Calculated properties

crystal & symmetry & method & result \\
\hline
Ag3 Ca3 Pd1 & C2/m, #12 & r²SCAN & ω$_p$ 3.74 eV; root mean square (RMS) electron velocity on the Fermi surface 5.90 ×10⁵ m/s; electrical resistivity times electron MFP 22.4 ×10⁻¹⁶ Ω m²; plasma frequency along the direction where it is lowest 3.40 eV; Drude plasma energy (maximum over directions) 4.24 eV; electrical resistivity times electron mean free path (ρ·λ) for transport along the best axis 18.3 ×10⁻¹⁶ Ω m² \\
Ag3 O12 Rh4 Sr1 & Im$\bar{3}$, #204 & r²SCAN & ω$_p$ 1.11 eV; root mean square (RMS) electron velocity on the Fermi surface 1.25 ×10⁵ m/s; electrical resistivity times electron MFP 52.5 ×10⁻¹⁶ Ω m²; spin polarisation of the current -59 % \\
Ca3 Rh3 Zn8 & Immm, #71 & r²SCAN & ω$_p$ 3.71 eV; root mean square (RMS) electron velocity on the Fermi surface 4.92 ×10⁵ m/s; electrical resistivity times electron MFP 19.2 ×10⁻¹⁶ Ω m²; plasma frequency along the direction where it is lowest 2.24 eV; Drude plasma energy (maximum over directions) 4.92 eV; electrical resistivity times electron mean free path (ρ·λ) for transport along the best axis 11.8 ×10⁻¹⁶ Ω m² \\
Ba3Ge2Bi & Pmc21 & r²SCAN & ω$_p$ 2.03 eV; root mean square (RMS) electron velocity on the Fermi surface 3.54 ×10⁵ m/s; electrical resistivity times electron MFP 53.1 ×10⁻¹⁶ Ω m²; plasma frequency along the direction where it is lowest 0.17 eV; Drude plasma energy (maximum over directions) 3.25 eV; electrical resistivity times electron mean free path (ρ·λ) for transport along the best axis 23.0 ×10⁻¹⁶ Ω m² \\
Pb1 Pt1 Rb1 & C2/m, #12 & r²SCAN & ω$_p$ 3.34 eV; root mean square (RMS) electron velocity on the Fermi surface 7.05 ×10⁵ m/s; electrical resistivity times electron MFP 33.5 ×10⁻¹⁶ Ω m²; plasma frequency along the direction where it is lowest 1.08 eV; Drude plasma energy (maximum over directions) 5.38 eV; electrical resistivity times electron mean free path (ρ·λ) for transport along the best axis 13.8 ×10⁻¹⁶ Ω m² \\
Ba1 O6 Pt1 Sb1 & P312, #149 & r²SCAN & ω$_p$ 0.31 eV; root mean square (RMS) electron velocity on the Fermi surface 0.83 ×10⁵ m/s; electrical resistivity times electron MFP 452 ×10⁻¹⁶ Ω m²; plasma frequency along the direction where it is lowest 0.23 eV; Drude plasma energy (maximum over directions) 0.35 eV; electrical resistivity times electron mean free path (ρ·λ) for transport along the best axis 381 ×10⁻¹⁶ Ω m² \\
In1 Ti1 Zn1 Zr1 & P4mm, #99 & r²SCAN & ω$_p$ 3.64 eV; root mean square (RMS) electron velocity on the Fermi surface 4.14 ×10⁵ m/s; electrical resistivity times electron MFP 16.8 ×10⁻¹⁶ Ω m²; plasma frequency along the direction where it is lowest 2.46 eV; Drude plasma energy (maximum over directions) 4.10 eV; electrical resistivity times electron mean free path (ρ·λ) for transport along the best axis 13.6 ×10⁻¹⁶ Ω m² \\
Bi4 Rh7 S4 & C2/m, #12 & r²SCAN & ω$_p$ 2.17 eV; root mean square (RMS) electron velocity on the Fermi surface 2.53 ×10⁵ m/s; electrical resistivity times electron MFP 29.0 ×10⁻¹⁶ Ω m²; plasma frequency along the direction where it is lowest 1.89 eV; Drude plasma energy (maximum over directions) 2.41 eV; electrical resistivity times electron mean free path (ρ·λ) for transport along the best axis 24.1 ×10⁻¹⁶ Ω m² \\